Formula & Case & Functional & Remark & Result \\
\hline
WSe2 (2H polytype, P63/mmc) containing 6.7×10²⁰ Br atoms per cm³ on 2.08% of its Se lattice sites & layered bulk crystal, periodic neutral dopants, pristine r2SCAN+rVV10 cell, no SOC & LAK on r2SCAN+rVV10 geometries & the same calculation in HSE06 missed its lab check; the sampled k-points may miss some valleys & m*e,opt of the undoped host at matched carrier density with jellium compensation 0.567 m_0; bare plasma energy of the jellium-doped host at the same electron density 1.28 eV \\
AlP (F-43m) with a substitutional beryllium concentration of 1.5×10²¹ cm⁻³ (6.25% of the aluminum sublattice) & periodically repeated neutral dopants, lattice constants fixed at the undoped r2SCAN values, no SOC & r2SCAN & the same calculation in HSE06 missed its lab check & m_opt (pristine host, rigid-band model, equal hole density) 0.666 m_0; ħω_p (unscreened, undoped host in the RBA, equal hole density) 1.77 eV \\
Si-substituted InAlP2 (P-4m2, 3.12% of Al atoms replaced, dopant density 3.4×10²⁰ cm⁻³) & ordered alloy supercell, periodic charge-neutral doping, pristine r2SCAN lattice constants, SOC not included & TASK on r2SCAN geometries & the same calculation in HSE06 missed its lab check & rigid-band electron optical effective mass of the undoped host at equal carrier density 0.504 m_0; unscreened plasma frequency ħω_p (rigid-band model of the undoped host, same electron density) 0.965 eV \\
C-doped BP (F-43m, 6.7×10²⁰ cm⁻³, 1.56% of B sites substituted) & periodically repeated neutral dopants, lattice constants fixed at the undoped r2SCAN values, no SOC & LAK on r2SCAN geometries & the same calculation in HSE06 missed its lab check & rigid-band electron optical effective mass of the undoped host at equal carrier density 0.378 m_0; unscreened plasma frequency ħω_p (rigid-band model of the undoped host, same electron density) 1.56 eV \\